compound & space group & theory & result \\
\hline
SnGe & Cm & SevenNet-0 (machine-learned potential) & volume per atom 30.0 Å^3/atom \\
SrCaCu$_2$P$_2$ & P-3m1, No. 164 & optPBE-vdW & density of states within about 0.4 eV of the Fermi energy 0.174 states/eV per atom \\